First-principles data

compound & space group & method & result \\
\hline
Nb14RuPt & Cmmm & r²SCAN & unscreened plasma energy of free electrons 5.38 eV; least unscreened plasma energy over polarisations 4.74 eV; lowest plasmon 11.20 eV; plasmonic quality −ε1/ε2 at 633 nm 0.42; sunlight absorbed by an opaque piece 30 %; daylight through a 10 nm film 17 % \\
monoclinic LaYCo2Ge2C & Cm & r²SCAN & shear modulus 56.3 GPa; Young's modulus 142 GPa; Poisson ratio 0.26; density 6.92 g/cm³; hydrostatic bulk modulus 97.0 GPa; universal anisotropy index 1.4 \\
monoclinic Ba2ScCl7 & P21 & HSE & calculated least direct gap 5.06 eV; calculated band gap with spin-orbit coupling 5.06 eV \\
tetragonal Sc2TaRh5B2 & P4/mbm & r²SCAN & colour CIELAB (L*) 74; colour CIELAB (a*) 0.00; colour CIELAB (b*) -1; colour CIELAB (C*) 1 \\
orthorhombic Ti3ZnAl & Cmcm & r²SCAN & nearest neighbours (Ti–Ti) 2.75 Å; nearest neighbours (Zn–Al) 2.75 Å \\
orthorhombic RbMnP3O9 & Pnma & r2SCAN+U & electron density of states mass 0.54 m_e; effective density of conduction states at 300 K 9.9e+18 per cm³; distance to the next conduction band of its spin 0.85 eV; hole density of states mass 20 m_e; effective density of valence states at 300 K 2.3e+21 per cm³; distance to the next valence band of its spin 0.00 eV \\
rhombohedral CaLaAsSe & R3m & r2SCAN+rVV10 & nearest neighbours (La–As) 2.98 Å; nearest neighbours (Ca–As) 3.01 Å; nearest neighbours (Ca–Se) 3.05 Å \\
hexagonal Ti4AuAlN2 & P-6m2 & r²SCAN & energy of formation -1.26 eV/atom \\